Simulation summary

With PBEsol, we obtain for TiNb2Mo3 (P4/mmm) a DOS near EF (about ±0.2 eV) of 1.058 states/eV per atom, a Voigt–Reuss–Hill shear modulus of 51.71 GPa, a Young's modulus (Voigt–Reuss–Hill average) of 143.6 GPa, an elastic constant C11 of 332.9 GPa, an elastic constant C12 of 154.9 GPa and an elastic constant C13 of 156.0 GPa.
Calculations on a 2D slab of Ga4Te2SeS with TM yield an EA of 3.91 eV.
With r²SCAN+D3(BJ), we obtain for post-titanite CaGe2O5 a ΔHf of -2.34 eV atom⁻¹.
With PBEsol, we obtain for I substituting for Te in Al2Se2Te (I41md) (1 in 8) a computed widest band gap in the vicinity of the Fermi level of 1.585 eV and a computed occupied-unoccupied gap of 0.183 eV.
Calculations on orthorhombic Ti2MoWGe4Si4 (C222, no. 21) with LAK (remark: doubtful: it includes the strain energy of another functional's geometry) yield a ΔHf of -0.14 eV atom⁻¹.
With PET-MAD-S 1.6+D3(BJ) (machine-learned potential), we obtain for the (11-20) surface of MgCd2STe2 (P3m1) (11.0 Å film) a specific surface energy of 0.40 J m⁻².
Calculations on monoclinic TiNb4(100) surface (C2/m, no. 12) (slab thickness = 20.2 Å) with WC (remark: doubtful: it includes the strain energy of another functional's geometry) yield a specific surface energy of 2.59 J m⁻².
Calculations on a neutral zirconium vacancy in monoclinic Tl2ZrSe3 (P2_1/m, no. 11) (relative to the pure elements, supercell of 24 atoms) with r²SCAN yield a formation energy of 7.00 eV.